Relaxed structures from a DFT study of these cases:
- bulk wurtzite ZnO; stress-free
- bulk hcp Co; stress-free
- a shorted capacitor of wurtzite ZnO (0001) between Co(0001) electrodes; 8 cation planes thick, hcp Co strained to fit the film, abrupt single-domain model

They can include metastable forms, forms that only their symmetry keeps from distorting, and reference structures, such as a clean host or a free molecule. Many lattices were held, and may come from another functional. Learned potentials proposed many of the starting structures, and made any amorphous part.

A periodic stack of film and electrode (42 Co, 32 O and 32 Zn atoms, net moment 74.5 μB), relaxed in r2SCAN+rVV10 with its third lattice vector free:
106
Lattice="6.4546 0 0 -3.2273 5.5898 0 -1.3533 2.1243 33.2147" pbc="T T T"
Zn -1.573 2.811 0.104
Zn 0.028 0.014 0.184
Zn 1.66 2.815 0.184
Zn 0.048 5.593 0.186
O -1.571 2.804 2.064
O 1.66 2.814 2.134
O -3.201 5.595 2.133
O 0.05 5.588 2.135
Zn 1.653 0.937 2.751
Zn 4.877 0.954 2.771
Zn 0.033 3.723 2.771
Zn 3.282 3.731 2.77
O 1.661 0.945 4.714
O 4.888 0.951 4.725
O 0.043 3.737 4.726
O 3.28 3.738 4.725
Zn -1.566 2.81 5.385
Zn 1.662 2.808 5.365
Zn -3.179 5.606 5.365
Zn 0.046 5.605 5.364
O -1.56 2.804 7.34
O 1.668 2.804 7.326
O -3.173 5.599 7.326
O 0.054 5.598 7.326
Zn 1.668 0.941 7.973
Zn 4.895 0.939 7.974
Zn 0.057 3.737 7.975
Zn 3.279 3.738 7.976
O 1.66 0.928 9.934
O 4.887 0.927 9.935
O 0.047 3.722 9.936
O 3.272 3.723 9.936
Zn -1.569 2.79 10.578
Zn 1.658 2.79 10.583
Zn -3.183 5.586 10.58
Zn 0.045 5.585 10.58
O -1.56 2.787 12.539
O 1.669 2.789 12.546
O -3.172 5.586 12.54
O 0.057 5.582 12.54
Zn 1.67 0.921 13.185
Zn 4.895 0.924 13.189
Zn 0.051 3.719 13.185
Zn 3.284 3.723 13.184
O 0.056 3.729 15.146
O 3.296 3.747 15.145
O -1.538 6.523 15.146
O 1.68 6.529 15.15
Zn -1.556 2.801 15.801
Zn 1.683 2.804 15.754
Zn -3.157 5.608 15.802
Zn 0.073 5.591 15.802
O 1.68 2.808 17.714
O -1.594 2.804 17.763
O -3.138 5.643 17.764
O 0.09 5.563 17.764
Zn 0.055 3.677 18.455
Zn 3.246 3.779 18.457
Zn 1.681 6.532 18.506
Zn -1.488 6.558 18.457
Co -0.613 1.997 20.748
Co 1.688 2.788 20.656
Co 2.153 5.176 20.749
Co 0.294 6.778 20.749
Co 4.029 3.581 20.828
Co -0.17 4.417 20.834
Co -2.021 5.951 20.83
Co 2.145 1.475 22.717
Co 4.46 2.249 22.743
Co 0.315 3.058 22.719
Co 2.602 3.853 22.718
Co 0.77 5.469 22.747
Co -3.398 6.255 22.742
Co -1.543 4.657 22.795
Co 0.758 1.746 24.795
Co 3.059 2.55 24.797
Co -1.086 3.339 24.805
Co 1.214 4.142 24.796
Co -2.939 4.942 24.807
Co -0.627 5.744 24.804
Co 1.679 6.539 24.808
Co 4.439 2.274 26.77
Co 0.293 3.071 26.773
Co 2.593 3.872 26.778
Co -1.553 4.664 26.778
Co 0.755 5.465 26.77
Co -3.391 6.269 26.781
Co -1.093 7.064 26.77
Co 3.052 2.536 28.827
Co -2.932 4.933 28.836
Co -0.623 5.727 28.825
Co 1.682 6.539 28.825
Co -1.075 3.329 28.851
Co 1.206 4.128 28.85
Co -2.472 7.343 28.852
Co 4.394 2.327 30.768
Co 2.625 3.827 30.773
Co -1.529 4.708 30.773
Co 0.825 5.477 30.763
Co -3.445 6.261 30.774
Co -1.116 6.993 30.767
Co 0.293 3.068 30.868
O 3.512 3.053 32.659
O -1.287 5.861 32.658
O 1.903 5.887 32.661
O 0.302 3.067 32.89
